AuCoSi2 [Pmn21], (0 1 0) slab, 11.0 Å thin film by SevenNet-0 (machine-learned potential) => specific surface energy 0.71 J/m^2
anatase-type IrO2, (1 1 0) slab, 5.5 Å thin film by GGA-PBEsol => specific surface energy 1.68 J/m^2
rock-salt PbS, (0 0 1) slab, 9.0 Å thin film by GGA-PBE => specific surface energy 0.24 J/m^2
GaIn3As2Sb2 [Cm], (0 1 0) slab, 11.0 Å thin film by GGA-PBEsol => specific surface energy 0.50 J/m^2
Sn2Pb2Au [Aea2], (1 0 0) slab, 6.9 Å thin film by GGA-PBEsol => specific surface energy 0.65 J/m^2
Fe [Fm-3m], (001) surface, 13.6 Å film by GGA-PBE (remark: doubtful: it includes the strain energy of another functional's geometry) => specific surface energy 3.34 J/m^2 [experimental value: Fe (phase not stated): mean surface energy 2.1 J/m² (generally measured just below melting point)]
β-Yb, (0 0 1) slab, 16.1 Å thin film by GGA-PBEsol (remark: doubtful: it includes the strain energy of another functional's geometry) => specific surface energy 0.64 J/m^2
NiCo2 [P-3m1], (0001) slab, 6.0 Å thin film by GGA-PBEsol => specific surface energy 2.68 J/m^2
chalcopyrite AgGaSe2 [I-42d], (110) surface, 8.6 Å film by GGA-PBEsol => specific surface energy 0.38 J/m^2
LiGe2N3 [Cmc21], (1 1 0) slab, 9.6 Å thin film by r²SCAN+SOC (remark: doubtful: it includes the strain energy of another functional's geometry) => specific surface energy 1.52 J/m^2
Ni2SrGe2 [I4/mmm], (1 0 1) slab, 11.5 Å thin film by r2SCAN meta-GGA (remark: doubtful: it includes the strain energy of another functional's geometry) => specific surface energy 1.08 J/m^2
Heusler FeCo2Si, (1 1 0) slab, 7.8 Å thin film by r2SCAN meta-GGA (remark: doubtful: it includes the strain energy of another functional's geometry) => specific surface energy 2.31 J/m^2
VTi3ZrN5 [I4mm], (1 1 0) slab, 4.3 Å thin film by MACE-MPA-0 (machine-learned potential) => specific surface energy 1.33 J/m^2
P2Te3 [Pnma], (0 1 0) slab, 5.8 Å thin film by DFT-LDA (remark: doubtful: it includes the strain energy of another functional's geometry) => specific surface energy 0.45 J/m^2
Ga2InAs3 [Imm2], (1 0 0) slab, 6.1 Å thin film by DFT-LDA => specific surface energy 0.77 J/m^2
In2PSb [P3m1], (11-20) slab, 8.9 Å thin film by DFT-LDA (remark: doubtful: it includes the strain energy of another functional's geometry) => specific surface energy 0.46 J/m^2
Ta2BP [R-3m], (11-20) surface, 8.3 Å film by SevenNet-0 (machine-learned potential) => specific surface energy 2.40 J/m^2
SnGeTe2 [P4/mmm], (1 1 0) slab, 9.2 Å thin film by WC => specific surface energy 0.32 J/m^2
Ni2GeSi [Pmn21], (100) surface, 6.8 Å film by RPBE (remark: doubtful: it includes the strain energy of another functional's geometry) => specific surface energy 1.41 J/m^2
CsNC [Amm2], (0 1 0) slab, 8.6 Å thin film by MACE-MPA-0 (machine-learned potential) => specific surface energy 0.19 J/m^2
BiInAg [Imm2], (0 1 0) slab, 10.6 Å thin film by r2SCAN meta-GGA (remark: doubtful: it includes the strain energy of another functional's geometry) => specific surface energy 0.45 J/m^2
SnZnO3 [C2/m], (0 0 1) slab, 5.9 Å thin film by PBE+U (remark: doubtful: it includes the strain energy of another functional's geometry) => specific surface energy 0.68 J/m^2
monoclinic KO3Cl [P21/m], (010) surface, 16.8 Å film by r²SCAN+D3(BJ) (remark: doubtful: it includes the strain energy of another functional's geometry) => specific surface energy 0.31 J/m^2
HfTi2CN2 [P-3m1], (10-10) slab, 8.0 Å thin film by DFT-LDA => specific surface energy 3.51 J/m^2